triclinic C₁₆H₁₄FeN₂O₄S (P-1)
functional: r2SCAN+rVV10
field gradient Vzz (Fe): 3.19 ×10²¹ V/m²
field gradient's asymmetry (Fe): 0.91
field gradient Vzz (S): 18.2 ×10²¹ V/m²
field gradient's asymmetry (S): 0.79
quadrupole coupling size (S): 30.5 MHz
highest NQR line (S): 16.8 MHz

monoclinic Ba₃CeTh₂N₆ (C2/m)
functional: r2SCAN
field gradient Vzz (Th): 42.7 ×10²¹ V/m²
field gradient's asymmetry (Th): 0.00
quadrupole coupling size (Th): 3208 MHz
highest NQR line (Th): 962 MHz

Sr2ScIr4Ge3 (P-4m2)
functional: r2SCAN
field gradient Vzz (Sr): 2.01 ×10²¹ V/m²
field gradient's asymmetry (Sr): 0.77
quadrupole coupling size (Sr): 14.9 MHz
highest NQR line (Sr): 2.35 MHz
field gradient Vzz (Sc): 1.65 ×10²¹ V/m²
field gradient's asymmetry (Sc): 0.00

MnP-type platinum silicide
functional: r2SCAN
field gradient Vzz (Si): -2.99 ×10²¹ V/m²
field gradient's asymmetry (Si): 0.89